DFT results

We ran DFT (LDA) on Sr2CuNiO3Se [P4/nmm] (remark: doubtful: it includes the strain energy of another functional's geometry) and found that its energy of formation is -1.84 eV/atom. When CoPt2Ni3Si6 [P4mm] (-0.5% uniaxial strain along [110]) is calculated with MACE-MPA-0 (machine-learned potential), the volume is 12.6 Å³/atom. When orthorhombic BaYb₂NiO₅ [No. 71] (-0.75% strain applied along the [001] axis) is calculated with HLE17 (remark: 4f moments left out), the net moment is 0.22 μB/atom. When hexagonal delafossite YCuO₂ (biaxially strained by -2.4% in the (10-10) plane) is calculated with hybrid DFT (HSE06), the mean electron mass is 0.69 m_e. When NbWMoTe6 [P3m1] is calculated with rVV10, the lowest optical phonon at the zone centre (negative if imaginary) is 18.26 cm⁻¹. When trigonal NaLi₂AcP₂ [No. 164] is calculated with hybrid DFT (HSE06), the theoretical band gap is 1.48 eV. When monoclinic Sn₃ZrS₃Se₅ [No. 8] is calculated with r²SCAN+D3(BJ) (remark: doubtful: the gap is so narrow that the bands may be inverted), the mean electron mass is 0.56 m_e. When orthorhombic CaPdS₂O [No. 63] is calculated with r²SCAN+D3(BJ)-ATM, the density of states within about 0.2 eV of the Fermi level is 0.430 states/eV per atom. We ran r²SCAN+D3(BJ) on HfZr2S3Te3 [Cm] (+2.4% biaxial strain in the (001) plane) and found that its energy relative to the unstrained cell is 9.819 meV/atom and its mean in-plane stress, positive in tension is 2.475 GPa. We ran PET-OMat-S (machine-learned potential) on orthorhombic ZnGaNO [No. 29] (+1.5% strain applied along the [100] axis) and found that its volume is 12.2 Å³/atom. We ran DFT (r2SCAN) on tetragonal vanadium dioxide (VO₂) [No. 88] (with the lattice vectors of NbO₂) (remark: doubtful: two programs disagree under PBEsol) and found that its largest spin moment on one atom is 0.903 μB. When SrTiSb2 [R-3m] is calculated with PET-OMAD-S (machine-learned potential), the shear modulus (Hill average) is 28.99 GPa, the Young's modulus (Hill average) is 73.96 GPa, the elastic constant C11 is 88.60 GPa, the elastic constant C12 is 28.20 GPa, the elastic constant C13 is 43.55 GPa and the elastic constant C33 is 88.72 GPa. We ran Hartree-Fock+SOC on trigonal KIrO₂ [No. 164] and found that its theoretical smallest direct gap is 11.80 eV. When orthorhombic MnFeCoNi₅ [No. 38] is calculated with DFT (PBEsol) (remark: without LO-TO splitting), the top optical phonon is 296 cm-1. We ran DFT (PBEsol) on orthorhombic Hf₇AlC₂N₂ [No. 25] (biaxially strained by +1.5% in the (001) plane) and found that its volume is 15.3 Å³/atom. We ran DFT (r2SCAN) on hexagonal Zr₃Ti₃Ga₂ [No. 187] and found that its density is 6.240 g/cm³, its mean distance to the nearest neighbour is 2.890 Å, its lattice constant a is 5.949 Å, its lattice constant c is 4.833 Å and its mean distance from the Ga site to its 12 nearest neighbours is 2.954 Å.